compound  symmetry  method  result
Sn2SiS4  Cm  r2SCAN + spin-orbit coupling  valence spin splitting 0.00 meV; valence spin splitting coefficient α 0.06 eV Å; conduction spin splitting 3 meV
Cs2LiAl3F12  R-3m  r2SCAN + spin-orbit coupling  valence spin splitting 0.00 meV; valence spin splitting coefficient α 0.00 eV Å; conduction spin splitting 0.00 meV; conduction spin splitting coefficient α 0.00 eV Å
C6H4N4S  Pbcn  r2SCAN + spin-orbit coupling  valence spin splitting 0.00 meV; valence spin splitting coefficient α 0.00 eV Å; conduction spin splitting 0.00 meV; conduction spin splitting coefficient α 0.00 eV Å
C8H14O8  P-1  r2SCAN + spin-orbit coupling  valence spin splitting 0.00 meV; valence spin splitting coefficient α 0.00 eV Å; conduction spin splitting 0.00 meV; conduction spin splitting coefficient α 0.00 eV Å
BaCu2S2  I4/mmm  r2SCAN + spin-orbit coupling  valence spin splitting 0.00 meV; valence spin splitting coefficient α 0.00 eV Å; conduction spin splitting 0.00 meV; conduction spin splitting coefficient α 0.00 eV Å
Os2Ge3  Pbcn  r2SCAN + spin-orbit coupling  valence spin splitting 0.00 meV; valence spin splitting coefficient α 0.00 eV Å; conduction spin splitting 0.00 meV; conduction spin splitting coefficient α 0.00 eV Å
YSbO3  R3m  r2SCAN + spin-orbit coupling  valence spin splitting 9 meV; conduction spin splitting 5 meV; conduction spin splitting coefficient α 0.18 eV Å
γ-TeO2  P212121  r2SCAN + spin-orbit coupling  valence spin splitting 3 meV; conduction spin splitting 130 meV
SrMg5Bi4  P-3m1  r2SCAN + spin-orbit coupling  valence spin splitting 0.00 meV; valence spin splitting coefficient α 0.00 eV Å; conduction spin splitting 0.00 meV; conduction spin splitting coefficient α 0.00 eV Å
Rb2Zn3O4  C2/c  r2SCAN + spin-orbit coupling  valence spin splitting 0.00 meV; valence spin splitting coefficient α 0.00 eV Å; conduction spin splitting 0.00 meV; conduction spin splitting coefficient α 0.00 eV Å
CsNaTiS3  C2/c  r2SCAN + spin-orbit coupling  valence spin splitting 0.00 meV; valence spin splitting coefficient α 0.00 eV Å; conduction spin splitting 0.00 meV; conduction spin splitting coefficient α 0.00 eV Å
Na3MgIn3Cl8  R-3m  r2SCAN + spin-orbit coupling  valence spin splitting 0.00 meV; valence spin splitting coefficient α 0.00 eV Å; conduction spin splitting 0.00 meV; conduction spin splitting coefficient α 0.00 eV Å